DFT results

According to HISS, an O vacancy near the SiO2/Si(001) interface (model 2) (site in the amorphous SiO2 film, 0.2 Å off interface 1, CN = 2 (Si)) (remark: one site in one model; one charge is only metastable; not converged with the cell's size; the same calculation in HSE06 missed its lab check) has a +2/+1 CTL with respect to the VBM of Si of -0.15 eV and a +2/0 CTL with respect to the VBM of Si of -1.00 eV.
At the HISS level, an O vacancy with added NH near the interface of Si4O5N2 on Si(001) (in the amorphous Si4O5N2, 0.3 Å away from interface 1) (remark: one site in one model; a metastable level in HSE06; the passivant doesn't stay bonded at the defect; its rebonding leaves an atom further out short of a bond; the same calculation in HSE06 missed its lab check) shows a -1/-2 CTL with respect to the VBM of Si of 1.33 eV.